{"formula": "trigonal Ta2CSe2", "sg": "P-3m1", "xc": "r2SCAN+rVV10", "magnetic moment [μB/atom]": 0.00}
{"formula": "orthorhombic RaBaCu4As4", "sg": "Cmmm", "xc": "r2SCAN meta-GGA", "lowest plasma frequency of any direction [eV]": 3.23, "highest plasma frequency of any direction [eV]": 4.58, "root-mean-square Fermi velocity [10⁵ m/s]": 5.29, "resistivity times mean free path [10⁻¹⁶ Ω m²]": 15.8, "resistivity times mean free path, along the best axis [10⁻¹⁶ Ω m²]": 13.2, "resistivity times mean free path, along the worst axis [10⁻¹⁶ Ω m²]": 24.8}
{"formula": "orthorhombic Ba3Au2F4", "sg": "Cmmm", "xc": "HSE06 hybrid DFT", "calculated band gap [eV]": 0.00}
{"formula": "monoclinic Na2HfSe3", "sg": "C2/m", "case": "start: r²SCAN", "xc": "G0W0 from r2SCAN", "least direct gap by G0W0 from r2SCAN [eV]": 3.11, "excess of the least direct gap over the band gap by G0W0 from r2SCAN [eV]": 0.17}